DFT results

A two-dimensional (2D) nanosheet of NbW2S6 (uniaxially strained by -1.2% along a shortest lattice vector) was studied in LDA, where its calculated band gap equals 0.00 eV.

La3TiAl2O9 in Cmmm was studied in LAK, where its calculated band gap equals 0.00 eV.